First-principles data

Within r2SCAN+rVV10, AgScHf₂S₆ (P3̄1m) is found to have an E_f of -1.65 eV atom⁻¹.
Within r2SCAN+rVV10, antimony sulfobromide (Pnma) is found to have an E_f of -0.52 eV atom⁻¹.
Within r2SCAN+rVV10, CsLiZn₁₂Al₂ (P3̄m1) is found to have an E_f of -0.03 eV atom⁻¹.
Within r²SCAN, Sr₁₂GdBi₁₀Cu₁₂ScS₃₆ (Pm) is found to have an E_f of -1.19 eV atom⁻¹.
Within r2SCANh, Ge₅Si₃ (P4̄3m) is found to have an E_f of 0.01 eV atom⁻¹.
Within HSE06, Mg₁₀Ni₃O₁₆ (Pmmn) is found to have an E_f of -2.20 eV atom⁻¹.
Within r²SCAN, TaNbW₂ (Fm3̄m) is found to have an E_f of -0.07 eV atom⁻¹.
Within r²SCAN, KAg₂₃GdAl₇F₄₈ (P1) is found to have an E_f of -2.33 eV atom⁻¹.
Within r²SCAN, Cu₄In₄PTe₇ (F4̄3m) is found to have an E_f of -0.31 eV atom⁻¹.
Within r2SCAN+rVV10, Na₇BiS₂ (I4₁md) is found to have an E_f of -0.91 eV atom⁻¹.
HfPt₆Sn (R3̄m) was studied in r²SCAN, where its E_f equals -0.78 eV atom⁻¹.
Within r²SCAN, MnFeSb (P4/nmm) is found to have an E_f of -0.04 eV atom⁻¹.